Calculated properties

IrTaSi [F-43m, No. 216] / r2SCAN meta-GGA / formation energy from the elements: -0.83 eV per atom
RuSiAt [P21/c] / r2SCAN meta-GGA / formation energy from the elements: -0.05 eV per atom